| crystal | method | remark | result |
|---|---|---|---|
| ZnTe(100)/CuAlTe$_{2}$(001) interface, lattice match 3 | HSE06 | not checked against measurements | valence offset (film less substrate) -0.28 eV; conduction offset (film less substrate) -0.35 eV |
| SnS$_{2}$(0001)/Si(111) interface | r2SCAN+rVV10 with HSE06 band edges | - | valence offset (film less substrate) -1.11 eV; conduction offset (film less substrate) 0.06 eV |
| P63/mmc InSe(0001) on I41/amd YVO4(100) | r2SCAN+rVV10 with HSE06 band edges | - | valence offset (film less substrate) 2.99 eV; conduction offset (film less substrate) -0.34 eV |
| Pnma Li3PO4(100) on P212121 Ag2GeO3(011) | r2SCAN+rVV10 with HSE06 band edges | - | valence offset (film less substrate) -1.59 eV; conduction offset (film less substrate) 5.13 eV |
| PbSe(100)/Sr$_{3}$Ti$_{2}$O$_{7}$(001) interface | r2SCAN+rVV10 with HSE06 band edges | - | valence offset (film less substrate) 1.59 eV |
| hexagonal ZnS(0001)A [4H polytype]/CdCl$_{2}$(0001) interface | r2SCAN+rVV10 with HSE06 band edges | - | valence offset (film less substrate) 2.04 eV; conduction offset (film less substrate) 0.62 eV |
| SrSe(100)/SrHBr(001) interface | r2SCAN+rVV10 with HSE06 band edges | - | valence offset (film less substrate) 1.71 eV; conduction offset (film less substrate) -0.12 eV |
| P63/mmc WSe2(0001) on F-43m BP(111)B | r2SCAN+rVV10 with HSE06 band edges | - | valence offset (film less substrate) 0.88 eV; conduction offset (film less substrate) 0.34 eV |
| SrMoO$_{4}$(112)/BaGeF$_{6}$(10$\bar{1}$0) interface | r2SCAN+rVV10 with HSE06 band edges | - | valence offset (film less substrate) 2.62 eV; conduction offset (film less substrate) -0.76 eV |
| CuAlTe$_{2}$(110)/AgInSe$_{2}$(110) interface | r2SCAN+rVV10 with dielectric-dependent hybrid r2SCAN band edges | not checked against measurements | valence offset (film less substrate) 0.60 eV; conduction offset (film less substrate) 1.79 eV |
| YF$_{3}$(010)/BeSe(110) interface | r2SCAN+rVV10 with HSE06 band edges | - | valence offset (film less substrate) -5.82 eV; conduction offset (film less substrate) 1.16 eV |
| As$_{2}$Te$_{3}$(100)/AuBr(001) interface | r2SCAN+rVV10 with HSE06 band edges | - | valence offset (film less substrate) 0.98 eV; conduction offset (film less substrate) -0.86 eV |